DFT results

At the GGA-PBEsol level, the (11-20) face of AlAgCu2Li4 [R-3m] (thickness t = 6.4 Å) shows a D(E) averaged from about 0.2 eV below to about 0.2 eV above EF of 0.441 states/eV per atom.
At the GGA-PBE level, a (111)-oriented slab of ZnLi (approximately 14 Å thick, with Mg on the outermost Li sites) (remark: doubtful) shows a D(E) averaged from about 0.2 eV below to about 0.2 eV above EF of 0.353 states/eV per atom.